Simulation summary

PbYAuO5 in P212121, No. 19, no spin by r2SCAN+rVV10 -> density 8.20 g/cm^3, E_coh 4.85 eV atom⁻¹
W2Te3 in P-1, No. 2 by r2SCAN+rVV10 -> density 7.06 g/cm^3, energy relative to competing phases 72 meV/atom, E_coh 4.89 eV atom⁻¹, DOS at EF 0.32 per eV per atom
AgCu2PO4 in P4/nmm, No. 129 by r2SCAN+rVV10 -> density 6.03 g/cm^3, energy relative to competing phases 138 meV/atom, E_coh 4.55 eV atom⁻¹, DOS at EF 0.29 per eV per atom
CuNiFeKrS4 in P1, No. 1 by r2SCAN+rVV10 -> density 4.10 g/cm^3, energy relative to competing phases 114 meV/atom, E_coh 3.62 eV atom⁻¹, DOS at EF 0.27 per eV per atom
GeV2S5 in P-1, No. 2 by r2SCAN+rVV10 -> density 3.57 g/cm^3, energy relative to competing phases 125 meV/atom, E_coh 4.47 eV atom⁻¹, DOS at EF 0.14 per eV per atom
Rb3TaS6 in P21, No. 4 by rev-vdW-DF2 -> density 3.76 g/cm^3, energy relative to competing phases 62 meV/atom, DOS at EF 0.44 per eV per atom
Cr4Si3 in C2/m, No. 12 by r²SCAN -> density 4.74 g/cm^3, energy relative to competing phases 236 meV/atom, E_coh 3.98 eV atom⁻¹, DOS at EF 0.41 per eV per atom
Zn3FeO4 in P21 by r2SCAN+U -> density 5.47 g/cm^3, energy relative to competing phases 23 meV/atom
TiGeRuO6 in C2221, No. 20 by r²SCAN -> density 5.37 g/cm^3, energy relative to competing phases 209 meV/atom, E_coh 5.45 eV atom⁻¹
Na4WO5 in P21/c, No. 14 by r²SCAN -> density 4.99 g/cm^3, energy relative to competing phases -130 meV/atom, E_coh 4.82 eV atom⁻¹
BeSiB2N4 in Pc, No. 7 by r²SCAN -> density 3.39 g/cm^3, energy relative to competing phases 131 meV/atom, E_coh 6.26 eV atom⁻¹
Mg2Hf3Ta2N8H2 in P-3m1, No. 164 by r²SCAN -> density 9.90 g/cm^3, E_coh 6.19 eV atom⁻¹
Mo3BN5 in P-3, No. 147 by r²SCAN -> density 5.90 g/cm^3, energy relative to competing phases 106 meV/atom, E_coh 5.86 eV atom⁻¹, DOS at EF 0.18 per eV per atom
BaAl(BO3)F2 in P63/m, No. 176 by r²SCAN -> density 4.47 g/cm^3, energy relative to competing phases -21 meV/atom, E_coh 6.21 eV atom⁻¹
Hf4Mn3Co2Ga3 in C2/m, No. 12 by r²SCAN -> density 10.74 g/cm^3, energy relative to competing phases 88 meV/atom, E_coh 4.77 eV atom⁻¹, DOS at EF 0.52 per eV per atom
Ba2Fe3PdAs4 in Ibam, No. 72 by r²SCAN -> density 6.50 g/cm^3, energy relative to competing phases 0 meV/atom, E_coh 4.09 eV atom⁻¹, DOS at EF 0.39 per eV per atom
SrCuO2 in P6/mmm, No. 191 by r²SCAN -> density 4.75 g/cm^3, energy relative to competing phases 324 meV/atom, E_coh 4.46 eV atom⁻¹, DOS at EF 0.07 per eV per atom [lab value: SrCuO2 (Cmcm): density = 5.32 g/cm³ (single crystal, X-ray density)]
CuTiO2(TeO3) in P212121, No. 19 by r2SCAN+rVV10 -> density 5.63 g/cm^3, energy relative to competing phases 42 meV/atom, E_coh 5.08 eV atom⁻¹
Zr3BN5 in Pbam, No. 55 by r²SCAN -> density 5.54 g/cm^3, energy relative to competing phases 96 meV/atom, E_coh 6.86 eV atom⁻¹
Cu3MnGa2Se6 in Fdd2, No. 43 by r²SCAN -> density 5.41 g/cm^3, energy relative to competing phases 5 meV/atom, E_coh 3.55 eV atom⁻¹, DOS at EF 0.25 per eV per atom
Rh3B2 in C2/m, No. 12, no spin by r²SCAN -> density 10.18 g/cm^3, E_coh 6.01 eV atom⁻¹, DOS at EF 0.52 per eV per atom
MgZnBi in P-3m1, No. 164 by r2SCAN+rVV10 -> density 6.04 g/cm^3, energy relative to competing phases 165 meV/atom, E_coh 2.02 eV atom⁻¹, DOS at EF 0.10 per eV per atom
BaRh2SiS6 in P-1 by r²SCAN -> density 4.07 g/cm^3, energy relative to competing phases 84 meV/atom, E_coh 4.54 eV atom⁻¹
Zr2VAl3 in P63/mmc, No. 194 by r²SCAN -> density 4.86 g/cm^3, E_coh 4.98 eV atom⁻¹, DOS at EF 0.209 per eV per atom